DFT results

When Ge5As3 (P4/mmm) (P4/mmm order with 58% unlike pairs) is calculated with DFT-PBE, the ΔEf is 0.2 eV atom⁻¹.
We ran vdW-DF-cx on Sn2PbP2 (P-4m2) and found that its ΔEf is 0.1 eV atom⁻¹.
When PdSe (F-43m) is calculated with DFT (r2SCAN), the ΔEf is -0.1 eV atom⁻¹.
We ran DFT-PBE on Be12Ta (I4/mmm) (remark: doubtful: it includes the strain energy of another functional's geometry) and found that its ΔEf is -0.2 eV atom⁻¹.
We ran SevenNet-l3i5 (machine-learned potential) on PbSnHf2O6 (P4/mmm) and found that its ΔEf is -2.5 eV atom⁻¹.
When In2GaAlO4 (P-6m2) is calculated with DFT-PBE, the ΔEf is -1.8 eV atom⁻¹.
We ran SCAN on Li2NbOsSe6 (R3) (remark: doubtful: it includes the strain energy of another functional's geometry) and found that its ΔEf is -0.5 eV atom⁻¹.
When Na6ZnGa2 (R-3m) is calculated with DFT-PBEsol, the ΔEf is 0.0 eV atom⁻¹.
When PbHgSeTe (R3m) is calculated with DFT (r2SCAN) (remark: doubtful: it includes the strain energy of another functional's geometry), the ΔEf is -0.3 eV atom⁻¹.
When HfNbTe4 (P2/m) is calculated with PET-OMat-S (machine-learned potential) (remark: doubtful: it includes the strain energy of another functional's geometry), the ΔEf is -0.6 eV atom⁻¹.
We ran DFT-PBEsol on Cr3NiPb4 (P-3m1) and found that its ΔEf is 0.6 eV atom⁻¹.
When W2Se3Te (Pmn21) is calculated with DFT-PBEsol (remark: doubtful: it includes the strain energy of another functional's geometry), the ΔEf is -0.5 eV atom⁻¹.
We ran PW91 on InGa2Sb3 (Cm) (Cm ordering, 44% unlike pairs) (remark: doubtful: it includes the strain energy of another functional's geometry) and found that its ΔEf is -0.1 eV atom⁻¹.
We ran r²SCAN+rVV10 on Pb2Cd2SSe3 (Pm) (remark: doubtful: it includes the strain energy of another functional's geometry) and found that its ΔEf is -0.7 eV atom⁻¹.
When Pb3Ge7C2 (Cm) is calculated with rSCAN (remark: doubtful: it includes the strain energy of another functional's geometry), the ΔEf is 0.6 eV atom⁻¹.
When TmDyFe4Ni6 (Pmmm) is calculated with DFT-PBE, the ΔEf is -0.2 eV atom⁻¹.